r2SCAN+rVV10 gives LaBa4Se5 in I4/mmm, #139 a ρλ product along the least favorable axis of 192 ×10⁻¹⁶ Ω m².

DFT (r2SCAN) predicts that PtRh4 in Immm, #71 has a N(EF) of 1.36 per eV per atom.

r2SCAN+U gives Ra2CuMnP4O14 in P1, #1 an average on-site plus induced spin moment μs per Cu of 1 μ_B and an average on-site plus induced spin moment μs per Mn of 5 μ_B.

DFT (r2SCAN) predicts that PtMgCa2Ba in P4/mmm, #123 has a magnetic moment of 0.15 Bohr magnetons per atom.

DFT (r2SCAN) gives CuNi3Y2As4 in P-4m2, #115 a shortest Ni–As bond length of 2.32 Å, a shortest Cu–As bond length of 2.43 Å and a shortest Y–As bond length of 3.12 Å.

DFT (r2SCAN) predicts that GaZn2CuSc4 in R-3m, #166 has an average atomic basin volume of scandium from Bader analysis of 12.1 Å3, an average atomic basin volume of copper from Bader analysis of 23.7 Å3, an average atomic basin volume of zinc from Bader analysis of 23.4 Å3 and an average atomic basin volume of gallium from Bader analysis of 26.5 Å3.

DFT (r2SCAN) gives Al3Cr2Mo4C3 in C2/c, #15 an average volume per atom of 12.8 Å3/atom.

DFT (r2SCAN) predicts that Zr5GeSb3 in P6_3/mcm, #193 has an absolute value of the nuclear quadrupole coupling constant of antimony of 94.6 MHz and a highest NQR transition frequency for Sb of 26.4 MHz.

DFT (r2SCAN) predicts that Co3TaB2 in P6/mmm, #191 has a ħω_p of 5.11 eV, a square root of the mean-square Fermi velocity of 4.57 ×10⁵ m/s, an electrical resistivity times electron MFP of 9.06 ×10⁻¹⁶ Ω m², a minimum plasma frequency of 3.04 eV, a plasma frequency along the direction where it is highest of 7.73 eV and a resistivity scaling figure of merit ρλ for the best axis of 4.12 ×10⁻¹⁶ Ω m².

r2SCAN+rVV10 gives IrLa5S4 in I4/mmm, #139 a band center ε_3p − EF of occupied S states of -4.54 eV.

r2SCAN+rVV10 gives NbTeSe4 in C2/c an interband contribution to ε2 at 3 eV of 11 and an interband contribution to ε2 at 5 eV of 9.4.

DFT (r2SCAN) predicts that Ga8La3 in Immm, #71 has a La 5d partial density of states at the Fermi level per eV per La atom of 0.51, a La 4f partial density of states at the Fermi level per eV per La atom of 0.056, a Ga 4s partial density of states at the Fermi level per eV per Ga atom of 0.020 and a Ga 4p partial density of states at the Fermi level per eV per Ga atom of 0.13.

r2SCAN+U gives SrMn4O8 in C2/m a number of electrons in occupied 3d states per Mn atom of 4.8, an occupied Mn 3d band centre relative to the VBM of -4.44 eV, a number of electrons in occupied 2p states per O atom of 5.0 and an occupied O 2p band centre relative to the VBM of -3.77 eV.

hybrid DFT (HSE06) predicts that Mn2Ac2RaO7 in I4/mmm, #139 has a calculated VBM–CBM gap of 0.00 eV.

r2SCAN+U predicts that VSnSbO6 in P4_2nm, #102 has an average atomic basin volume of tin from Bader analysis of 9.8 Å3, an average atomic basin volume of vanadium from Bader analysis of 8.0 Å3, an average atomic basin volume of antimony from Bader analysis of 9.0 Å3 and an average atomic basin volume of oxygen from Bader analysis of 12.6 Å3.

DFT (r2SCAN) predicts that Al2Pt7Ca3 in R-3m, #166 has an intensity reflection coefficient at 450 nm of 58 %, an intensity reflection coefficient at 550 nm of 62 %, an intensity reflection coefficient at 633 nm of 60 % and an intensity reflection coefficient at 650 nm of 59 %.

DFT (r2SCAN) gives ZnSr2TeS5 in Cmc2_1, #36 an average atomic basin volume of strontium from Bader analysis of 19.0 Å3, an average atomic basin volume of zinc from Bader analysis of 13.3 Å3, an average atomic basin volume of tellurium from Bader analysis of 19.8 Å3 and an average atomic basin volume of sulfur from Bader analysis of 28.9 Å3.

DFT (r2SCAN) predicts that NiRuPt14 in Amm2 has an average partial charge on nickel by Bader partitioning of 0.54 e, an average partial charge on ruthenium by Bader partitioning of 0.52 e and an average partial charge on platinum by Bader partitioning of -0.08 e.

DFT (r2SCAN) gives CuFe4Ta in F-43m, #216 a spontaneous magnetization of 1.17 T and a spin polarization of the density of states at the Fermi level of -58 %.

r2SCAN+rVV10 gives Cu2CeK2Se4 in C2/m, #12 a shortest Cu–Se bond length of 2.44 Å, a shortest Ce–Se bond length of 2.85 Å and a shortest K–Se bond length of 3.27 Å.

r2SCAN+rVV10 gives CaZrI6 in C2/c a number of electrons in occupied 4d states per Zr atom of 2.6, a number of electrons in occupied 5p states per I atom of 5.4 and an occupied I 5p band centre relative to the VBM of -1.54 eV.

DFT (r2SCAN) gives Sr8MgPt2 in C2/m (remark: elastically unstable) an elastic stiffness C44 of 6.9 GPa, an elastic stiffness C55 of 14.6 GPa, an elastic stiffness C66 of -3.3 GPa, an elastic stiffness C15 of -1.3 GPa, an elastic stiffness C25 of -5.1 GPa and an elastic stiffness C35 of 1.4 GPa.

r2SCAN+rVV10 predicts that ScAgSrTe2Se in Cmcm, #63 has a number of electrons in occupied 5p states per Te atom of 4.9, an occupied Te 5p band centre relative to the VBM of -2.46 eV, a number of electrons in occupied 4p states per Se atom of 5.0 and an occupied Se 4p band centre relative to the VBM of -3.11 eV.

DFT (r2SCAN) predicts that ZnCuPt2 in Cmmm, #65 has an average volume per atom of 13.8 Å3/atom.

DFT (r2SCAN) gives GaTa3N in Cmcm, #63 a L* of 79, an a* of -1, a b* of 3 and a chroma (C*ab) of 3.

In the lab, Rb2SeO3 (phase not stated) shows a formation enthalpy of -973.17 kJ/mol (powder, 298.15 K, solution calorimetry). DFT (r2SCAN) predicts that Rb2SeO3 in P321, #150 has a heat of formation of -1.58 eV/atom.

r2SCAN+rVV10 gives Bi2TeSe2 in Immm, #71 a shortest Bi–Se bond length of 2.93 Å and a shortest Bi–Te bond length of 3.10 Å.

DFT (r2SCAN) predicts that Zn5MnHf6 in Immm, #71 has a σ_abs/V for a small spherical nanoparticle in water at λ = 400–700 nm of 12 μm²/μm³ and a σ_abs/V for a small spherical nanoparticle in water at λ = 700–1350 nm of 3.4 μm²/μm³.

DFT (r2SCAN) predicts that Al2MnTi3 in Cmmm, #65 has a heat of formation of -0.30 eV/atom.

DFT (r2SCAN) predicts that PtRbGe2 in Cmcm, #63 has an intensity reflection coefficient at 450 nm of 37 %, an intensity reflection coefficient at 550 nm of 46 %, an intensity reflection coefficient at 633 nm of 43 % and an intensity reflection coefficient at 650 nm of 43 %.

DFT (r2SCAN) gives Al2PtIrSr in P4/nmm, #129 a heat of formation of -0.95 eV/atom.

DFT (r2SCAN) gives FeLaSi2 in Cmcm, #63 a number of electrons in occupied 3p states per Si atom of 2.9 and a band center ε_3p − EF of occupied Si states of -3.37 eV.